Simulation summary

At the HSE06 level, V_O + F near the HfO2/Si(001) interface (depth 6.5 Å into a-HfO2 above interface 1, the upper Si(001) face) (remark: one site in one model; shallow levels aren't counted) shows a charge state of lowest formation energy over the whole Si band gap of 1 e.
According to HSE06, an O vacancy with added 2 H near the interface of SiO2 on Si(001) (model 2) (d_int = 0.2 Å (in a-SiO2, from interface #1)) (remark: one site in one model; shallow levels aren't counted) has a charge state of lowest formation energy over the whole Si band gap of 0.00 e.